DFT (PBE) gives RbAlO2 (Pna21) a hole mass (harmonic mean over directions) of 1.944 m_e.

DFT (r2SCAN) gives ScYGaN3 (Cm) a hole mass (harmonic mean over directions) of 0.510 m_e.

DFT (PBEsol) predicts that Al3InN4 (Pm-3m) (remark: doubtful) has a hole mass (harmonic mean over directions) of 0.400 m_e.

DFT (PBE) predicts that SrSnSe2 (Fd-3m) has a hole mass (harmonic mean over directions) of 0.670 m_e and an energy relative to the R-3m order of -0.050 meV/atom.